- Sc2Mg3Al3 (Pm): r2SCAN meta-GGA ε″ (interband, 0.5 eV) 52, ε″ (interband, 0.75 eV) 35, ε″ (interband, 1 eV) 35, ε″ (interband, 1.25 eV) 32, ε″ (interband, 1.5 eV) 29, ε″ (interband, 2 eV) 21
- V4Mo2In3C3 (C2/c): r2SCAN meta-GGA E_f -0.31 eV per atom
- trigonal C6 Fe1 N6 Pb2 (#147): r2SCAN+rVV10 E_f 0.17 eV per atom
- Nd5Bi3 (P63/mcm): r2SCAN+rVV10 unscreened plasma frequency 2.68 eV, rms band velocity at the Fermi level 3.25 ×10⁵ m/s, ρ_0λ product 24.6 ×10⁻¹⁶ Ω m², smallest principal plasma frequency 2.02 eV, largest principal value of ω_p 3.67 eV, resistivity × MFP along the best axis 13.8 ×10⁻¹⁶ Ω m²